First-principles data

At the DFT (r2SCAN) level, VMn2Co5 [I4/mmm] shows a CIELAB lightness of 82, a CIELAB a* of 2, a b* (CIELAB color) of 0.00 and a colour coordinate C* (CIELAB) of 2.
At the DFT (r2SCAN) level, NiAuZn4 [C2/m] shows a CIELAB lightness of 81, a CIELAB a* of 0.00, a b* (CIELAB color) of -3 and a colour coordinate C* (CIELAB) of 3.
According to DFT (r2SCAN), TiAlGe [Cmcm] has a CIELAB lightness of 78, a CIELAB a* of -1, a b* (CIELAB color) of 2 and a colour coordinate C* (CIELAB) of 3.
According to DFT (r2SCAN), La2Ir3ZnP4 [P-4m2] has a CIELAB lightness of 69, a CIELAB a* of -1, a b* (CIELAB color) of 2 and a colour coordinate C* (CIELAB) of 2.
At the DFT (r2SCAN) level, TaAu5 [P4/mmm] shows a CIELAB lightness of 81, a CIELAB a* of 8, a b* (CIELAB color) of 12 and a colour coordinate C* (CIELAB) of 15.
At the DFT (r2SCAN) level, Ba3Mg2In4 [C2/m] shows a CIELAB lightness of 76, a CIELAB a* of 1, a b* (CIELAB color) of -1 and a colour coordinate C* (CIELAB) of 2.
At the DFT (r2SCAN) level, CaScPt [Pnma] shows a CIELAB lightness of 75, a CIELAB a* of -2, a b* (CIELAB color) of 17 and a colour coordinate C* (CIELAB) of 17.
According to DFT (r2SCAN), Sc9Ni5Ge8 [Immm] has a CIELAB lightness of 74, a CIELAB a* of 2, a b* (CIELAB color) of 7 and a colour coordinate C* (CIELAB) of 7.